First-principles data

Q: What does B3LYP-D4/C-PCM with no outer waters give for the aqueous [TiO(H2PO4)(H2O)4]⁺ ion (distorted octahedral, singlet, ligand bound by 1 phosphoryl O, protonated at phosphoryl O ×2; ligand, in any protonation state: phosphate)?
A: The O-H bond length of the most positive H is 0.972 Å, the zero-point energy is 372.0 kJ/mol and the coordination number of Ti is 6.